Computed values

With DFT-LDA, we obtain for a substitutional cadmium impurity at the tin site (Cd(Sn)) in 4H-S2Sn [P6_3mc] (sublattice concentration 1/18) (remark: doubtful: the moment doesn't fit the electron count, so bands are partly filled on this k-mesh) a total spin moment per cell of 1.694 μB and a maximum local spin moment of 0.198 μB.
With r2SCAN+rVV10, we obtain for Te substituting for V in Zn3V2O8 [Cmce] (1 in 4) a total spin moment per cell of 1 μB and a maximum local spin moment of 0.301 μB.